Computed values

Au<sub>2</sub>HgSiS<sub>3</sub>Se (Cm, No. 8)
functional: PBEsol
remark: doubtful
calculated band gap: 0.24 eV

lead nickel sulfide Pb<sub>3</sub>Ni<sub>2</sub>S<sub>5</sub> (Cmmm, No. 65)
functional: rev-vdW-DF2
calculated band gap: 0.00 eV